We ran DFT (PBEsol) on the point defect Hf_{Ti} in TiMo2 (space group I4/mmm, No. 139) (1 in 9) and found that its substitution energy is 0.27 eV.
When the point defect S_{Sb} in Ga5AlAs5Sb (space group Cm, No. 8) (1 in 4) is calculated with r2SCAN-L (remark: doubtful: it includes the strain energy of another functional's geometry), the substitution energy is -0.43 eV.